DFT results

| Crystal | System | Functional | Remark | Result |
|---|---|---|---|---|
| amorphous indium zinc oxide with an atomic In:Zn ratio of 1:2 | O atom (neighbours Zn at 1.98 Å (which has 4 O), Zn at 2.02 Å (4 O), Zn at 2.12 Å (4 O), In at 2.15 Å (5 O); 2.67 Å from the defect) at an O vacancy holding two H (charge +1; as two H on metals; the missing O was bonded to 1 In and 3 Zn; nearest metals Zn at 1.7 Å, In at 1.9 Å, Zn at 2.2 Å, Zn at 2.7 Å and In at 3.2 Å) | HSE06 on r2SCAN geometries | a learned potential made the glass; this form is never the stable one in HSE06 | N_s↑ − N_s↓ in the atom's PAW sphere 0.002 electrons; n_p↑ − n_p↓ within the atomic PAW sphere 0.047 electrons |
| amorphous InGaZnO4 of low density (5.24 g/cm³) | In atom (neighbours O at 2.06, 2.07, 2.21 and 2.45 Å; H at 1.90 Å; nearest metal Zn at 2.80 Å; 1.9 Å from the defect) at an O vacancy holding one H (charge 0; as H on metal; the missing O was bonded to 1 In and 2 Zn; nearest metals Zn at 1.9 Å, In at 2.4 Å, Zn at 2.9 Å, Ga at 3.1 Å and Ga at 3.4 Å) | r2SCAN | a learned potential made the glass; the structure isn't a minimum in HSE06; this form is never the stable one in HSE06 | N_s↑ − N_s↓ in the atom's PAW sphere 0.012 electrons; n_p↑ − n_p↓ within the atomic PAW sphere 0.013 electrons; d contribution to the atomic spin moment inside the PAW sphere 0.003 electrons |
| amorphous In-Ga-Zn oxide (In:Ga:Zn = 1:3:6) | O atom (neighbours Zn at 1.99 Å (which has 4 O), In at 2.09 Å (5 O), Zn at 2.16 Å (4 O), Zn at 2.16 Å (5 O); 2.43 Å from the defect) at interstitial H (charge 0; as H on metal; nearest metals Zn at 1.7 Å, Zn at 1.7 Å, Ga at 2.5 Å, Zn at 2.9 Å and In at 3.4 Å) | HSE06 on r2SCAN geometries | a learned potential made the glass; the structure isn't a minimum in HSE06; this form is never the stable one in HSE06 | N_s↑ − N_s↓ in the atom's PAW sphere 0.005 electrons; n_p↑ − n_p↓ within the atomic PAW sphere 0.084 electrons |
| amorphous oxide with a metal composition of In:Ga:Zn = 1:1:4 | O atom (neighbours Ga at 1.82 Å (which has 4 O), Zn at 1.96 Å (3 O), In at 2.15 Å (5 O); 2.82 Å from the defect) at interstitial H (charge 0; as H on metal; nearest metals Zn at 1.7 Å, Zn at 1.7 Å, Zn at 3.3 Å, Ga at 3.4 Å and In at 3.5 Å) | LAK on r2SCAN geometries | a learned potential made the glass; the structure isn't a minimum in HSE06; this form is never the stable one in HSE06 | N_s↑ − N_s↓ in the atom's PAW sphere 0.001 electrons; n_p↑ − n_p↓ within the atomic PAW sphere 0.053 electrons |
| amorphous indium gallium oxide with an atomic In:Ga ratio of 1:1 | H atom (neighbours In at 1.95 Å (which has 5 O); nearest O at 2.05 and 2.26 Å) with the most spin in its sphere at interstitial H (charge 0; as H on metal; nearest metals In at 1.9 Å, Ga at 2.3 Å, In at 2.5 Å, Ga at 2.9 Å and In at 3.1 Å) | LAK on r2SCAN geometries | a learned potential made the glass; the structure isn't a minimum in HSE06; this form is never the stable one in HSE06 | N_s↑ − N_s↓ in the atom's PAW sphere 0.248 electrons |
| amorphous Ga-Zn oxide (Ga:Zn = 1:1) | H atom (neighbours Zn at 1.68 Å (which has 5 O); nearest O at 2.38 and 2.49 Å) with the most spin in its sphere at interstitial H (charge 0; as H on metal; nearest metals Zn at 1.7 Å, Zn at 2.4 Å, Ga at 2.6 Å, Zn at 2.9 Å and Ga at 3.0 Å) | HSE06 on r2SCAN geometries | a learned potential made the glass; this form is never the stable one in HSE06 | N_s↑ − N_s↓ in the atom's PAW sphere 0.264 electrons |
| amorphous oxide with a metal composition of In:Ga:Zn = 2:1:2 | Zn atom (neighbours O at 1.91, 1.96, 2.11 and 2.13 Å; H at 1.68 Å; nearest metal Ga at 2.89 Å; 1.68 Å from the defect) at interstitial H (charge 0; as H on metal; nearest metals Zn at 1.7 Å, Ga at 2.0 Å, In at 2.9 Å, In at 3.0 Å and Ga at 3.2 Å) | LAK on r2SCAN geometries | a learned potential made the glass; the structure isn't a minimum in HSE06; this form is never the stable one in HSE06 | N_s↑ − N_s↓ in the atom's PAW sphere -0.002 electrons; n_p↑ − n_p↓ within the atomic PAW sphere 0.008 electrons; d contribution to the atomic spin moment inside the PAW sphere 0.087 electrons |
| amorphous gallium zinc oxide with an atomic Ga:Zn ratio of 1:5 | O atom (neighbours Zn at 1.88 Å (which has 2 O), Zn at 2.01 Å (3 O), Ga at 2.05 Å (5 O), Zn at 2.23 Å (4 O); 2.55 Å from the defect) at an O vacancy holding one H (charge 0; as H on metal; the missing O was bonded to 4 Zn; nearest metals Zn at 1.8 Å, Zn at 1.8 Å, Zn at 2.2 Å, Zn at 2.7 Å and Zn at 3.3 Å) | HSE06 on r2SCAN geometries | a learned potential made the glass; it may ionize in a larger cell; this form is never the stable one in HSE06 | N_s↑ − N_s↓ in the atom's PAW sphere 0.007 electrons; n_p↑ − n_p↓ within the atomic PAW sphere 0.056 electrons |